{"compound": "TiVGe2Si2", "space_group": "C2", "system": "(100) surface, 6.2 Å film", "method": "r2SCAN", "remark": "doubtful: it includes the strain energy of another functional's geometry", "surface energy σ [J/m²]": 1.69}
{"compound": "ScInO3", "space_group": "R-3", "system": "(0001) surface plane, 18.9 Å thick film", "method": "r2SCAN+rVV10", "surface energy σ [J/m²]": 1.57}